r²SCAN gives an In atom (with a share of the trapped electrons; neighbours O at 2.10, 2.20, 2.33 and 2.42 Å; nearest metal In at 2.78 Å; 1.88 Å from the defect) at an O vacancy (charge 0; the missing O was bonded to 3 In and 1 Ga; nearest metals In at 1.9 Å, In at 2.1 Å, In at 2.3 Å, Ga at 2.9 Å and Zn at 3.3 Å) in amorphous In-Ga-Zn oxide (In:Ga:Zn = 3:1:2) (remark: not checked against measurements; a learned potential made the glass; with the core hole its sign may differ) an initial-state In 1s core-level binding energy shift relative to the In average in the defect-free film of 0.38 eV and an initial-state In 1s core-level binding energy shift relative to the same atom in the defect-free structure of -0.03 eV.

r2SCAN molecular dynamics predicts that one impact of a neutral 50 eV Ar atom on Si(111), with one H on each top Si atom, after 5.2 exchanges per nm² of H for F (incident along the normal, aimed at a point 0.1 Å from the highest Si atom, on a line that passes 0.10 Å from H 1.5 Å above the top and 0.10 Å from Si at the top, slab at 0 K) (remark: not checked against measurements; one trajectory, not a mean) has a number of ruptured slab bonds left unhealed between the remaining atoms after relaxation of 5 and a number of new slab bonds among the atoms that stay, after relaxing of 9.

rev-vdW-DF2 predicts that the band of the Si-N stretch of NH2 bonded to Si (mixed with the motion of the slab's own bonds; rock of NH2 bonded to Si; 7 modes per cell) at the reacting site after the step N-MoF5* + N2H4 → N-MoF4(NHNH2)* + HF (earlier: MoF6 binds at N-H and loses F as HF; one surface proton had also moved) on β-Si₃N₄(0001) surface terminated with 6.0 NH₂ and 6.0 NH per nm² (1.5 nm² cell) (remark: the product may have lower forms) has a mean length of the bonds involved in the stretch of 1.725 angstrom.

HSE06 on r2SCAN geometries gives a recoiling S atom in WS2 (2H polytype, bonded to 3 W, 150-atom cell at 0 K, at r2SCAN+rVV10's lattice, kicked about 3° off [000-1], 128° from pointing at a bonded neighbour, on a line that passes 0.2 Å from the W atom 4.7 Å ahead, one trajectory after a recoil of 9.09 eV) (remark: not checked against measurements) a stored energy E_stored of the displacement damage after structural relaxation of 6.57 eV.

HISS predicts that chlorine incorporated in place of oxygen in an amorphous InGaZnO₄ network quenched at 3 kelvin per picosecond (at an O site originally bonded to Zn at 1.98 Å, In at 2.15 Å, In at 2.17 Å, In at 2.19 Å) (remark: a learned potential made the glass; not checked against measurements; one site in one model) has a Fermi level, counted upwards from the conduction band minimum, at which the ion takes two electrons and parts into a neutral O vacancy and a distant ion (charge +1) of 0.29 eV.

r2SCAN+rVV10 on rescaled rev-vdW-DF2 geometries gives Ag substituting for one Ru atom at a depth of 4.4 Å in Ru(101̄1) (remark: the same calculation in rev-vdW-DF2 missed its lab check on pure metals) a substitution energy E_sub (Ag on the Ru site, elemental solid reference states) of 1.85 eV.

HSE06-D3(BJ) gives the band of the Si-O stretch of OH bonded to Hf and Si (one mode per cell) at the reacting site before the step (O)2HfCl2* + H2O → (O)2HfCl(OH)* + HCl (earlier: HfCl4 binds at O-H and loses Cl as HCl, then the grafted group loses Cl as HCl to another O-H) on SiO₂ (amorphous, surface OH: 4.1 nm⁻²) (1.5 nm² cell) (remark: not checked against measurements; one small patch, and a learned potential made the glass) an absolute IR intensity A per cell (E-field perpendicular to the surface) of 38 km/mol.

GGA-PBEsol gives (0001) cleavage through a layer of substitutional Hf on Co sites in Co [P6₃/mmc] (4.78 Hf per nm² or 1 per 4 primitive cells of the plane, neutral cell, cut between atomic planes 1.98 Å apart, with Hf in the crystal before cleaving) a net Bader charge of hafnium of 1.27 e, a minimum Hf-Co distance of 2.457 angstrom, a μ(Hf) of 0.40 μB and an expansion perpendicular to the sheet of 0.23 angstrom.